| Formula | System | Method | Remark | Result |
|---|---|---|---|---|
| gaseous SnMe4 | name: tetramethyltin | binary-encounter-Bethe (BEB) theory on Hartree-Fock orbitals with an ωB97M-V threshold | this method missed its lab check | maximum total electron-impact ionization cross section 16.5 Å² |
| gaseous WF5(OiPr) | name: pentafluoro(isopropoxo)tungsten | binary-encounter-Bethe (BEB) theory on G0W0 levels//ωB97X-D3(BJ) | not checked against measurements | maximum total electron-impact ionization cross section 19.1 Å²; electron energy E$_{max}$ at peak ionization cross section 100 eV |
| gaseous NbOF3 | name: trifluorooxoniobium | binary-encounter-Bethe (BEB) theory on G0W0 levels//ωB97X-D3(BJ) | not checked against measurements | maximum total electron-impact ionization cross section 8.77 Å²; electron energy E$_{max}$ at peak ionization cross section 110 eV |
| gaseous TaF5 | name: tantalum pentafluoride | binary-encounter-Bethe (BEB) theory on G0W0 levels//ωB97X-D3(BJ) | not checked against measurements | maximum total electron-impact ionization cross section 9.39 Å²; electron energy E$_{max}$ at peak ionization cross section 118 eV |
| gaseous Se2 | name: diselenium | binary-encounter-Bethe (BEB) theory on G0W0 levels//ωB97X-D3(BJ) | this method missed its lab check | maximum total electron-impact ionization cross section 8.97 Å² |
| gaseous SiF2(OMe) | name: difluoro(methoxo)silicon | binary-encounter-Bethe (BEB) theory on Hartree-Fock orbitals with an ωB97M-V threshold | this method missed its lab check | maximum total electron-impact ionization cross section 8.10 Å² |
| gaseous ReBr2 | name: rhenium dibromide | binary-encounter-Bethe (BEB) theory on G0W0 levels//ωB97X-D3(BJ) | not checked against measurements | maximum total electron-impact ionization cross section 14.6 Å²; electron energy E$_{max}$ at peak ionization cross section 62 eV |
| gaseous NiMe2(tmeda) | name: dimethyl(tetramethylethylenediamine)nickel | binary-encounter-Bethe (BEB) theory on Hartree-Fock orbitals with an ωB97M-V threshold | not checked against measurements | maximum total electron-impact ionization cross section 29.3 Å²; electron energy E$_{max}$ at peak ionization cross section 82 eV |